DFT results

* tetragonal rutile tin(IV) oxide, oxygen-site fluorine (F$_\text{O}$), charge +1, atom: Sn with 5 O at 2.01 to 2.06 Å and 1 F at 2.21 Å, 2.2 Å from the defect: r²SCAN ΔSCF (remark: such values missed their lab check, which had only other elements) core-level Sn 3d binding-energy shift (relative to the perfect crystal) 0.75 eV, initial-state part of the Sn 3d shift (relative to the perfect crystal) 0.74 eV, final-state (screening) part of the Sn 3d shift (relative to the perfect crystal) 0.01 eV
* gallium mononitride (GaN), gallium-site tin neighboring nitrogen-site fluorine (Sn$_\text{Ga}$–F$_\text{N}$), charge +1, atom: Sn with 3 N at 2.12 Å and 1 F at 2.75 Å, part of the defect: r²SCAN ΔSCF (remark: such values missed their lab check, which had only other elements) core-level Sn 3d binding-energy shift (relative to Sn on Ga's site at charge +1) -1.12 eV, initial-state part of the Sn 3d shift (relative to Sn on Ga's site at charge +1) -0.87 eV, final-state (screening) part of the Sn 3d shift (relative to Sn on Ga's site at charge +1) -0.25 eV